Fe2YGe2 (I4/mmm)
functional: r2SCAN
negative of the reaction energy (−ΔEr) with solid S: 2.59 eV per S atom
first-step mass gain due to S uptake: 9.3 %

Al2Cu9Y3 (Immm)
functional: r2SCAN
remark: the crystal is unstable
negative of the reaction energy (−ΔEr) with solid S: 4.99 eV per S atom

Cu7Be (Fm-3m)
functional: r2SCAN
remark: the crystal is unstable
negative of the reaction energy (−ΔEr) with solid S: 2.50 eV per S atom

tetragonal pentamolybdenum trisilicide (I4/mcm)
functional: r2SCAN
negative of the reaction energy (−ΔEr) with solid S: 1.31 eV per S atom
first-step mass gain due to S uptake: 39.8 %

GaFe15Ge4 (P4/mmm)
functional: r2SCAN
negative of the reaction energy (−ΔEr) with solid S: 1.145 eV per S atom
first-step mass gain due to S uptake: 2.7 %

FeCo2B (Pnma)
functional: r2SCAN
remark: the crystal is unstable
negative of the reaction energy (−ΔEr) with solid S: 0.99 eV per S atom

FeCo4 (I4/m)
functional: r2SCAN
remark: the crystal is unstable
negative of the reaction energy (−ΔEr) with solid S: 1.18 eV per S atom

MnP-type molybdenum monoarsenide (Pnma)
functional: r2SCAN
remark: the crystal is unstable
negative of the reaction energy (−ΔEr) with solid S: 1.42 eV per S atom

Ni7Si (Fm-3m)
functional: r2SCAN
remark: the crystal is unstable
negative of the reaction energy (−ΔEr) with solid S: 1.14 eV per S atom

GaCuHf (P6_3/mmc)
functional: r2SCAN
remark: the crystal is unstable
negative of the reaction energy (−ΔEr) with solid S: 2.46 eV per S atom

AlMoGe (P3_212)
functional: r2SCAN
negative of the reaction energy (−ΔEr) with solid S: 1.75 eV per S atom
first-step mass gain due to S uptake: 20.5 %

GaFe3Si2 (P6/mmm)
functional: r2SCAN
remark: the crystal is unstable
negative of the reaction energy (−ΔEr) with solid S: 1.563 eV per S atom

FeCo3Ge (R3m)
functional: r2SCAN
remark: the crystal is unstable
negative of the reaction energy (−ΔEr) with solid S: 1.42 eV per S atom

HfMoP (P-62m)
functional: r2SCAN
negative of the reaction energy (−ΔEr) with solid S: 1.86 eV per S atom
first-step mass gain due to S uptake: 21.0 %